- dissociation of BHOC(CF3)(CHC(CF3)(O))* into hfac* and BH* on the Ir(111) surface, hfac: hexafluoroacetylacetonate: optB88-vdW//rev-vdW-DF2 (remark: the same calculation in rev-vdW-DF2 missed its lab check) activation energy from the adsorbed reactant 0.99 eV
- elementary step BHI* + * → BI* + H* on Mo(110): harmonic transition-state theory on r2SCAN+rVV10//rev-vdW-DF2 (remark: the same calculation in rev-vdW-DF2 missed its lab check on barriers; the barrier may be far too high, as the path may not begin at the reactant's lowest pose; only an estimate, as no saddle converged) log10 k_fwd (s⁻¹) at 200 °C 10.0, log10 k_fwd (s⁻¹) at 300 °C 10.5, log10 k_fwd (s⁻¹) at 400 °C 10.9, common logarithm of the rate constant of the back reaction in s⁻¹ per site, at 300 °C and unit coverages 9.1